Calculated properties

crystal & symmetry & system & theory & remark & result \\
\hline
nickel silicide (NiSi) & Pnma & F bound to the Si vacancy, F next to 3 Ni, including the vacancy's formation, F taken from HF with release of H2, removed Si referred to the pure element & PBEsol on rescaled r2SCAN geometries & not checked against measurements & energy of solution ΔE_sol (ZPE not included) 3.33 eV; ΔE_sol (with r2SCAN ZPE correction) 3.26 eV \\
Ni-Al compound NiAl & Pm-3m & Mo replacing Al & optB86b-vdW on r2SCAN geometries & not checked against measurements & solution energy of Mo relative to bulk Mo and bulk Al 2.29 eV \\
hafnium nitride (HfN) & Fm-3m & Ti replacing Hf, rich limits set by the pure elements or spontaneous vacancies, ignoring other compounds & DFT-r2SCAN & not checked against measurements & solution energy of Ti under Hf-rich conditions, relative to bulk Ti -0.48 eV; solution energy of Ti under N-rich conditions, relative to bulk Ti -1.36 eV \\
Si4O5N2 in non-crystalline form & - & one CH4 molecule, at one cell's lowest site, centred 2.53 Å from the nearest atom of the undisturbed glass, closest contact H to O 2.20 Å & r2SCAN on r2SCAN+rVV10 geometries & not checked against measurements; a learned potential made the glass & dissolution energy (referenced to the free gas, negative if favorable) 0.32 eV \\